[r2SCAN+rVV10] SbAsTe3 (C2/m): 5s orbital population per Sb atom (occupied states) = 1.9, DOS-weighted average of E − E_VBM over occupied Sb 5s states = -8.86 eV, 5p orbital population per Sb atom (occupied states) = 2.7, DOS-weighted average of E − E_VBM over occupied Sb 5p states = -4.10 eV, 4s orbital population per As atom (occupied states) = 1.9, DOS-weighted average of E − E_VBM over occupied As 4s states = -10.97 eV
[r2SCAN+rVV10] TiHf3CaSe8 (R-3m): 5d orbital population per Hf atom (occupied states) = 2.7, 3d orbital population per Ti atom (occupied states) = 2.8, mean energy of the filled titanium 3d states measured from the Fermi level = -2.34 eV, 4p orbital population per Se atom (occupied states) = 4.7, mean energy of the filled selenium 4p states measured from the Fermi level = -3.72 eV
[r²SCAN] Zr2Mg2C (R-3m): 4d orbital population per Zr atom (occupied states) = 3.1, mean energy of the filled zirconium 4d states measured from the Fermi level = -2.22 eV, 2p orbital population per C atom (occupied states) = 3.3, mean energy of the filled carbon 2p states measured from the Fermi level = -3.33 eV
[r²SCAN] WAc6O12 (R-3): 6d orbital population per Ac atom (occupied states) = 1.1, DOS-weighted average of E − E_VBM over occupied Ac 6d states = -1.80 eV, 5f orbital population per Ac atom (occupied states) = 0.4, DOS-weighted average of E − E_VBM over occupied Ac 5f states = -1.21 eV, 5d orbital population per W atom (occupied states) = 3.0, DOS-weighted average of E − E_VBM over occupied W 5d states = -3.91 eV
[r²SCAN] Rh3NbMg2 (P-3m1): 4d orbital population per Nb atom (occupied states) = 4.1, mean energy of the filled niobium 4d states measured from the Fermi level = -3.39 eV, 4d orbital population per Rh atom (occupied states) = 8.5, mean energy of the filled rhodium 4d states measured from the Fermi level = -2.96 eV
[r²SCAN] CuGaZrSe3 (Cmcm): 4p orbital population per Se atom (occupied states) = 4.6, DOS-weighted average of E − E_VBM over occupied Se 4p states = -3.27 eV
[r²SCAN] Pd8PtSb2 (Immm): 4d orbital population per Pd atom (occupied states) = 9.4, mean energy of the filled palladium 4d states measured from the Fermi level = -2.89 eV, 5d orbital population per Pt atom (occupied states) = 9.1, mean energy of the filled platinum 5d states measured from the Fermi level = -2.54 eV, 5s orbital population per Sb atom (occupied states) = 1.5, mean energy of the filled antimony 5s states measured from the Fermi level = -10.47 eV
[r²SCAN] Sn6Mn6Tm (P6/mmm): 5p orbital population per Sn atom (occupied states) = 3.0, mean energy of the filled tin 5p states measured from the Fermi level = -3.29 eV
[r2SCAN+rVV10] Cs2GeOS2 (C2/m): 2p orbital population per O atom (occupied states) = 5.0, DOS-weighted average of E − E_VBM over occupied O 2p states = -3.03 eV, 3p orbital population per S atom (occupied states) = 4.9, DOS-weighted average of E − E_VBM over occupied S 3p states = -0.96 eV
[r2SCAN+rVV10] Li2CeYTe4 (P2/m): 5p orbital population per Te atom (occupied states) = 4.8, DOS-weighted average of E − E_VBM over occupied Te 5p states = -2.42 eV
[r²SCAN] strontium monofluorophosphate (P21/c): 3p orbital population per P atom (occupied states) = 1.1, DOS-weighted average of E − E_VBM over occupied P 3p states = -4.49 eV, 2p orbital population per O atom (occupied states) = 5.1, DOS-weighted average of E − E_VBM over occupied O 2p states = -2.11 eV, 2p orbital population per F atom (occupied states) = 5.6, DOS-weighted average of E − E_VBM over occupied F 2p states = -5.19 eV
[r²SCAN] V5Ge3 (P63/mcm): 3d orbital population per V atom (occupied states) = 4.0, mean energy of the filled vanadium 3d states measured from the Fermi level = -1.80 eV, 4s orbital population per Ge atom (occupied states) = 1.4, mean energy of the filled germanium 4s states measured from the Fermi level = -9.60 eV, 4p orbital population per Ge atom (occupied states) = 3.2, mean energy of the filled germanium 4p states measured from the Fermi level = -3.70 eV